{"formula": "GaPd3Ca2", "sg": "R-3m, no. 166", "case": "tantalum dopant on a calcium site, x_Ta = 6.25%", "xc": "r2SCAN", "a [angstrom]": 5.603, "c [angstrom]": 12.29, "average nearest-neighbor distance at the 16-coordinate dopant site [angstrom]": 3.147, "relative change in mean atomic volume [%]": -0.956}
{"formula": "Ca3NTe", "sg": "R-3m, no. 166", "xc": "r2SCAN", "a [angstrom]": 6.869, "c [angstrom]": 8.418}
{"formula": "ordered YSc0.5Al0.5N2", "sg": "C2/m, no. 12", "case": "zirconium dopant on an yttrium site, 1 in every 8 substituted", "xc": "r2SCAN", "a [angstrom]": 10.70, "unit-cell edge length b [angstrom]": 3.241, "c [angstrom]": 5.674, "average nearest-neighbor distance at the 6-coordinate dopant site [angstrom]": 2.253, "relative change in mean atomic volume [%]": -1.137}
{"formula": "AuBa2", "sg": "I4/mmm, no. 139", "case": "lanthanum dopant on a barium site, 1 in every 18 substituted", "xc": "r2SCAN", "a [angstrom]": 4.047, "c [angstrom]": 15.15, "average nearest-neighbor distance at the 9-coordinate dopant site [angstrom]": 3.590, "relative change in mean atomic volume [%]": -1.413}
{"formula": "A15 SnV3", "sg": "Pm-3n, no. 223", "case": "magnesium dopant on a tin site, 1 in every 8 substituted", "xc": "r2SCAN", "a [angstrom]": 4.931, "average nearest-neighbor distance at the 12-coordinate dopant site [angstrom]": 2.738, "relative change in mean atomic volume [%]": -0.269}
{"formula": "ordered RbSr0.5Ca0.5As", "sg": "P-4m2, no. 115", "case": "silicon dopant on an arsenic site, 1 in every 8 substituted", "xc": "r2SCAN", "a [angstrom]": 5.305, "c [angstrom]": 8.034, "average nearest-neighbor distance at the 4-coordinate dopant site [angstrom]": 3.103, "relative change in mean atomic volume [%]": 0.876}
{"formula": "Pb7SeTe6", "sg": "P-1", "xc": "r2SCAN", "a [angstrom]": 4.585, "unit-cell edge length b [angstrom]": 10.26, "c [angstrom]": 11.23}
{"formula": "CoMoTi2", "sg": "P4/mmm, no. 123", "xc": "r2SCAN", "a [angstrom]": 3.077, "c [angstrom]": 6.136, "crystal density [g cm⁻³]": 7.164, "average nearest-neighbor distance [angstrom]": 2.649, "average distance d_avg from Co to the 8 nearest atoms [angstrom]": 2.635}
{"formula": "RhIrTi2", "sg": "Cmcm, no. 63", "xc": "r2SCAN", "a [angstrom]": 3.036, "unit-cell edge length b [angstrom]": 18.94, "c [angstrom]": 4.244, "crystal density [g cm⁻³]": 10.64, "average nearest-neighbor distance [angstrom]": 2.563, "min. internuclear distance [angstrom]": 2.543}
{"formula": "CrPdO4", "sg": "I41md, no. 109", "xc": "r2SCAN", "a [angstrom]": 6.317, "c [angstrom]": 6.012, "crystal density [g cm⁻³]": 6.159, "average nearest-neighbor distance [angstrom]": 1.911, "min. internuclear distance [angstrom]": 1.900}
{"formula": "Rh2MnTi3", "sg": "P4/mmm, no. 123", "xc": "r2SCAN", "a [angstrom]": 3.049, "c [angstrom]": 9.105}
{"formula": "Al3AgLa12", "sg": "P4/mmm, no. 123", "xc": "r2SCAN", "a [angstrom]": 4.975, "c [angstrom]": 20.03}
{"formula": "ordered ReS0.5SeTe0.5", "sg": "P-1, no. 2", "xc": "r2SCAN+D3(BJ)", "a [angstrom]": 6.644, "unit-cell edge length b [angstrom]": 6.722, "c [angstrom]": 6.806}
{"formula": "NiSr2Ge", "sg": "R3m, no. 160", "xc": "r2SCAN", "a [angstrom]": 4.222, "c [angstrom]": 24.62, "crystal density [g cm⁻³]": 4.019, "average nearest-neighbor distance [angstrom]": 2.806, "min. internuclear distance [angstrom]": 2.438}
{"formula": "delta-MoN", "sg": "P63mc", "case": "Mn substituting for Mo (site 1 of 2), 1 in 16", "xc": "r2SCAN", "a [angstrom]": 5.720, "c [angstrom]": 5.607, "average nearest-neighbor distance at the 6-coordinate dopant site [angstrom]": 2.124, "relative change in mean atomic volume [%]": -1.139}
{"formula": "NbSe2 (niobium(IV) selenide)", "sg": "Cm, no. 8", "measured": "NbSe2 (P63/mmc): density 6.28 g/cm³", "xc": "r2SCAN+D3(BJ)", "a [angstrom]": 5.987, "unit-cell edge length b [angstrom]": 3.456, "c [angstrom]": 6.686, "crystal density [g cm⁻³]": 6.311, "average nearest-neighbor distance [angstrom]": 2.597, "average distance d_avg from Se to the 3 nearest atoms [angstrom]": 2.598}
{"formula": "ordered Ta0.75Nb0.25Co2", "sg": "P-4m2, no. 115", "xc": "r2SCAN", "a [angstrom]": 4.779, "c [angstrom]": 6.762}
{"formula": "TlAuBr4", "sg": "C2/m, no. 12", "case": "gallium dopant on a thallium site, x_Ga = 12.5%", "xc": "r2SCAN+rVV10", "a [angstrom]": 7.689, "unit-cell edge length b [angstrom]": 12.88, "c [angstrom]": 4.140, "average nearest-neighbor distance at the 8-coordinate dopant site [angstrom]": 3.302, "relative change in mean atomic volume [%]": -0.697}
{"formula": "Nb5Ta6", "sg": "C2/m, no. 12", "xc": "r2SCAN", "a [angstrom]": 13.68, "unit-cell edge length b [angstrom]": 4.682, "c [angstrom]": 7.175, "crystal density [g cm⁻³]": 12.97, "average nearest-neighbor distance [angstrom]": 2.824, "angle between the a and c axes of the conventional cell [deg]": 120.2}
{"formula": "CaMgCu", "sg": "P4/nmm", "case": "Au substituting for Cu, 25% Au", "xc": "r2SCAN", "a [angstrom]": 4.311, "c [angstrom]": 7.529, "average nearest-neighbor distance at the 4-coordinate dopant site [angstrom]": 2.797, "relative change in mean atomic volume [%]": 1.088}
{"formula": "NbS (niobium(II) sulfide)", "sg": "P-3m1, no. 164", "case": "carbon dopant on a sulfur site, 1 in every 18 substituted", "xc": "r2SCAN", "a [angstrom]": 3.293, "c [angstrom]": 6.579, "average nearest-neighbor distance at the 6-coordinate dopant site [angstrom]": 2.315, "relative change in mean atomic volume [%]": -1.055}
{"formula": "SbTeCl", "sg": "P3m1, no. 156", "xc": "r2SCAN+D3(BJ)", "a [angstrom]": 4.150, "c [angstrom]": 6.276, "crystal density [g cm⁻³]": 5.052, "average nearest-neighbor distance [angstrom]": 2.933, "mean layer spacing [angstrom]": 6.276}
{"formula": "Hf3Fe2In", "sg": "P4/mmm", "xc": "r2SCAN", "a [angstrom]": 3.063, "c [angstrom]": 11.17, "crystal density [g cm⁻³]": 12.08, "average nearest-neighbor distance [angstrom]": 2.750, "min. internuclear distance [angstrom]": 2.687}
{"formula": "Sr4IrO6", "sg": "R-3c", "case": "Br substituting for O, 1 in 24", "xc": "r2SCAN", "a [angstrom]": 9.867, "c [angstrom]": 12.02, "average nearest-neighbor distance at the doped site [angstrom]": 2.492, "relative change in mean atomic volume [%]": 3.400}